Calculated properties

Cr3WTi2C6 (C2/m), uniaxial [010] strain of -4.5% by DFT-r2SCAN → magnetic moment 0.49 μB per atom
FePtO3 (Cmmm) by DFT-HSE06 → magnetic moment 0.60 μB per atom